Q: What does HSE give for a substitutional Sb dopant (Sb_C) in diamond (C) (charge 0, spin 1/2, about C3v symmetry, nucleus: Sb with 7 C at 1.87 to 2.58 Å, part of the defect and with the most spin) (remark: the cell is far too small for this state; the isotropic part lacks core polarization)?
A: The antimony-121 hyperfine interaction tensor eigenvalue of least magnitude is 18.4 MHz, the ¹²¹Sb HFC tensor principal value (intermediate in magnitude) is 18.4 MHz and the ¹²¹Sb HFC tensor principal component (largest in magnitude) is 186 MHz.